DFT results

Ga₂O₃ in the amorphous phase, Ga atom (neighbours O at 1.82, 1.85, 1.90, 1.92 and 2.25 Å; nearest metal Ga at 2.82 Å; 4.59 Å from the defect) at an O vacancy (charge +1; the missing O was bonded to 3 Ga; nearest metals Ga at 1.9 Å, Ga at 2.2 Å, Ga at 2.6 Å, Ga at 2.7 Å and Ga at 2.9 Å) / HSE06 on r²SCAN geometries (remark: a learned potential made the glass; this form is never the stable one in HSE06) / Ns↑ − Ns↓ in the atom's PAW sphere 0.006 electrons / p-orbital spin population in the atom's PAW sphere 0.006 electrons / on-site d spin population (PAW sphere) 0.001 electrons
amorphous InGaZnO4 (cooled at 3 K/ps), Zn atom (neighbours O at 1.95, 2.01, 2.06, 2.09 and 2.13 Å; nearest metal Ga at 2.97 Å; 4.4 Å from the defect) at interstitial H (charge 0; as H on metal; nearest metals Zn at 1.7 Å, Ga at 2.1 Å, Zn at 2.8 Å, Ga at 3.2 Å and In at 3.4 Å) / LAK on r²SCAN geometries (remark: a learned potential made the glass; this form is never the stable one in HSE06) / Ns↑ − Ns↓ in the atom's PAW sphere 0.000 electrons / p-orbital spin population in the atom's PAW sphere 0.001 electrons / on-site d spin population (PAW sphere) 0.008 electrons
Ga-Zn-O in the amorphous phase (Ga:Zn at. ratio 1:2), O atom (neighbours Ga at 1.87 Å (which has 4 O), Zn at 1.91 Å (3 O), Zn at 1.96 Å (4 O); 2.8 Å from the defect) at an O vacancy (charge +1; the missing O was bonded to 4 Zn; nearest metals Zn at 1.8 Å, Zn at 2.0 Å, Zn at 2.1 Å, Ga at 2.9 Å and Zn at 3.0 Å) / DFT (r2SCAN) (remark: a learned potential made the glass; this form is never the stable one in HSE06) / Ns↑ − Ns↓ in the atom's PAW sphere 0.004 electrons / p-orbital spin population in the atom's PAW sphere 0.044 electrons
a-In–Ga–Zn–O with cation ratio In:Ga:Zn = 2:1:1, O atom (neighbours Zn at 1.94 Å (which has 4 O), Zn at 1.97 Å (4 O), In at 2.19 Å (5 O), In at 2.32 Å (6 O); 2.53 Å from the defect) at an O vacancy holding two H (charge +1; as two H on metals; the missing O was bonded to 1 In, 1 Ga and 2 Zn; nearest metals In at 1.8 Å, Zn at 2.2 Å, Zn at 2.2 Å, Ga at 2.3 Å and Zn at 3.5 Å) / DFT (r2SCAN) (remark: a learned potential made the glass; the structure isn't a minimum in HSE06; this form is never the stable one in HSE06) / Ns↑ − Ns↓ in the atom's PAW sphere 0.004 electrons / p-orbital spin population in the atom's PAW sphere 0.126 electrons
a-In–Ga–Zn–O with cation ratio In:Ga:Zn = 1:2:1, H atom (neighbours Ga at 1.61 Å (which has 3 O); nearest O at 2.55 and 2.64 Å) at an O vacancy holding one H (charge 0; as H on metal; the missing O was bonded to 1 In and 2 Ga; nearest metals Ga at 1.9 Å, In at 2.6 Å, Ga at 2.7 Å, In at 3.0 Å and In at 3.6 Å) / LAK on r²SCAN geometries (remark: a learned potential made the glass; this form is never the stable one in HSE06) / Ns↑ − Ns↓ in the atom's PAW sphere 0.007 electrons
Ga-Zn-O in the amorphous phase (Ga:Zn at. ratio 1:5), Zn atom (neighbours O at 1.85, 1.93 and 1.96 Å; nearest metal Ga at 2.73 Å; 2.16 Å from the defect) at an O vacancy (charge +1; the missing O was bonded to 4 Zn; nearest metals Zn at 1.8 Å, Zn at 2.0 Å, Zn at 2.2 Å, Zn at 2.7 Å and Zn at 3.6 Å) / DFT (r2SCAN) (remark: a learned potential made the glass; this form is never the stable one in HSE06) / Ns↑ − Ns↓ in the atom's PAW sphere 0.004 electrons / p-orbital spin population in the atom's PAW sphere 0.009 electrons / on-site d spin population (PAW sphere) 0.007 electrons
a-In–Ga–Zn–O with cation ratio In:Ga:Zn = 1:3:2, In atom (neighbours O at 2.05, 2.08, 2.14 and 2.28 Å; nearest metal Ga at 2.87 Å; 5.02 Å from the defect) at an O vacancy holding one H (charge 0; as H on metal; the missing O was bonded to 2 Ga and 1 Zn; nearest metals Ga at 1.9 Å, Zn at 1.9 Å, Ga at 2.5 Å, Ga at 3.2 Å and In at 3.4 Å) / DFT (r2SCAN) (remark: a learned potential made the glass; this form is never the stable one in HSE06) / Ns↑ − Ns↓ in the atom's PAW sphere 0.064 electrons / p-orbital spin population in the atom's PAW sphere 0.040 electrons / on-site d spin population (PAW sphere) 0.016 electrons
amorphous In-Ga-Zn oxide (In:Ga:Zn = 1:1:2), In atom (neighbours O at 2.11, 2.11, 2.19, 2.23 and 2.32 Å; nearest metal Zn at 2.95 Å; 2.37 Å from the defect) at an O vacancy (charge +1; the missing O was bonded to 3 In and 1 Zn; nearest metals In at 2.0 Å, Zn at 2.0 Å, In at 2.4 Å, In at 2.8 Å and Zn at 3.7 Å) / DFT (r2SCAN) (remark: a learned potential made the glass; this form is never the stable one in HSE06) / Ns↑ − Ns↓ in the atom's PAW sphere 0.011 electrons / p-orbital spin population in the atom's PAW sphere 0.009 electrons / on-site d spin population (PAW sphere) 0.003 electrons
a-In–Ga–Zn–O with cation ratio In:Ga:Zn = 5:1:6, H atom (neighbours Zn at 1.75 Å (which has 3 O), Zn at 1.87 Å (4 O), In at 2.24 Å (3 O); nearest O at 2.48 and 2.60 Å) at an O vacancy holding one H (charge 0; as H on metal; the missing O was bonded to 2 In and 2 Zn; nearest metals Zn at 1.9 Å, Zn at 2.1 Å, In at 2.1 Å, In at 2.3 Å and In at 3.7 Å) / LAK on r²SCAN geometries (remark: a learned potential made the glass; this form is never the stable one in HSE06) / Ns↑ − Ns↓ in the atom's PAW sphere 0.076 electrons
amorphous Ga-Zn oxide (Ga:Zn = 1:1), Zn atom (neighbours O at 2.00, 2.01, 2.02, 2.19 and 2.45 Å; H at 1.72 Å; nearest metal Ga at 2.95 Å; 1.72 Å from the defect) at interstitial H (charge 0; as H on metal; nearest metals Zn at 1.7 Å, Zn at 1.8 Å, Ga at 3.2 Å, Ga at 3.3 Å and Ga at 3.3 Å) / DFT (r2SCAN) (remark: a learned potential made the glass; the structure isn't a minimum in HSE06; this form is never the stable one in HSE06) / Ns↑ − Ns↓ in the atom's PAW sphere -0.008 electrons / p-orbital spin population in the atom's PAW sphere 0.000 electrons / on-site d spin population (PAW sphere) 0.093 electrons
a-In–Ga–Zn–O with cation ratio In:Ga:Zn = 2:3:1, Zn atom (neighbours O at 1.91, 1.97, 2.03, 2.09 and 2.47 Å; nearest metal In at 2.91 Å; 4.85 Å from the defect) at an O vacancy (charge +1; the missing O was bonded to 2 In and 1 Ga; nearest metals In at 1.7 Å, Ga at 1.8 Å, In at 2.5 Å, Ga at 2.9 Å and Zn at 3.0 Å) / DFT (r2SCAN) (remark: a learned potential made the glass; this form is never the stable one in HSE06) / Ns↑ − Ns↓ in the atom's PAW sphere 0.003 electrons / p-orbital spin population in the atom's PAW sphere 0.003 electrons / on-site d spin population (PAW sphere) 0.002 electrons
amorphous In-Ga oxide (In:Ga = 1:1), In atom (neighbours O at 2.06, 2.11, 2.14, 2.17 and 2.30 Å; nearest metal Ga at 2.92 Å; 2.34 Å from the defect) at an O vacancy (charge +1; the missing O was bonded to 3 In and 1 Ga; nearest metals Ga at 2.1 Å, In at 2.1 Å, In at 2.3 Å, In at 2.5 Å and Ga at 3.3 Å) / DFT (r2SCAN) (remark: a learned potential made the glass; this form is never the stable one in HSE06) / Ns↑ − Ns↓ in the atom's PAW sphere 0.012 electrons / p-orbital spin population in the atom's PAW sphere 0.008 electrons / on-site d spin population (PAW sphere) 0.004 electrons
In-Ga-O in the amorphous phase (In:Ga at. ratio 1:5), O atom (neighbours Ga at 1.89 Å (which has 4 O), Ga at 1.89 Å (4 O), Ga at 1.94 Å (3 O); 3.2 Å from the defect) at an O vacancy holding one H (charge 0; as H on metal; the missing O was bonded to 1 In and 2 Ga; nearest metals Ga at 1.8 Å, Ga at 2.0 Å, In at 2.1 Å, Ga at 3.6 Å and Ga at 3.6 Å) / LAK on r²SCAN geometries (remark: a learned potential made the glass; it may ionize in a larger cell; this form is never the stable one in HSE06) / Ns↑ − Ns↓ in the atom's PAW sphere 0.009 electrons / p-orbital spin population in the atom's PAW sphere 0.038 electrons
amorphous In-Ga-Zn oxide (In:Ga:Zn = 3:1:1), In atom (neighbours O at 2.07, 2.17, 2.18, 2.19 and 2.40 Å; H at 1.91 Å; nearest metal Zn at 3.05 Å; 1.91 Å from the defect) at interstitial H (charge 0; as H on metal; nearest metals In at 1.9 Å, Ga at 2.0 Å, Zn at 2.4 Å, In at 3.5 Å and Zn at 3.6 Å) / HSE06 on r²SCAN geometries (remark: a learned potential made the glass; the structure isn't a minimum in HSE06; this form is never the stable one in HSE06) / Ns↑ − Ns↓ in the atom's PAW sphere -0.012 electrons / p-orbital spin population in the atom's PAW sphere -0.002 electrons / on-site d spin population (PAW sphere) 0.019 electrons
amorphous In-Ga-Zn oxide (In:Ga:Zn = 5:1:3), In atom (neighbours O at 2.11, 2.16, 2.17, 2.21 and 2.46 Å; nearest metal Zn at 3.02 Å; 2.11 Å from the defect) at an O vacancy (charge +1; the missing O was bonded to 3 In and 1 Zn; nearest metals Zn at 1.9 Å, In at 2.1 Å, In at 2.2 Å, In at 2.8 Å and Zn at 3.0 Å) / HSE06 on r²SCAN geometries (remark: a learned potential made the glass; it may ionize in a larger cell; this form is never the stable one in HSE06) / Ns↑ − Ns↓ in the atom's PAW sphere 0.064 electrons / p-orbital spin population in the atom's PAW sphere 0.034 electrons / on-site d spin population (PAW sphere) 0.009 electrons
a-In–Ga–Zn–O with cation ratio In:Ga:Zn = 1:3:6, Zn atom (neighbours O at 1.88, 1.93 and 2.00 Å; nearest metal Zn at 2.63 Å; 1.56 Å from the defect) at an O vacancy holding one H (charge 0; as H on metal; the missing O was bonded to 1 Ga and 3 Zn; nearest metals Zn at 1.6 Å, Zn at 1.7 Å, Zn at 1.8 Å, Zn at 3.5 Å and Zn at 3.5 Å) / LAK on r²SCAN geometries (remark: a learned potential made the glass; this form is never the stable one in HSE06) / Ns↑ − Ns↓ in the atom's PAW sphere 0.011 electrons / p-orbital spin population in the atom's PAW sphere 0.035 electrons / on-site d spin population (PAW sphere) 0.028 electrons